Calculated properties

We ran sX-LDA on monoclinic PdPtSi$_2$S$_6$ (Cm) (remark: doubtful: it includes the strain energy of another functional's geometry) and found that its E$_{mix}$ (ref. PdSiS$_3$ and PtSiS$_3$, both C2/m) is -0.461 meV atom⁻¹.